DFT results

Formula	Space group	Case	Method	Result
ScAu4Zn3	P4/mmm	neutral Sc-on-Au antisite, 32-atom cell, from the pure elements	GGA-PBEsol	energy of formation -0.1 eV
Ta8Sn	I4/mmm	(110) surface, 20.8 Å film	LDA	density of states N(E) averaged over approximately EF ± 0.2 eV 1.089 states/eV per atom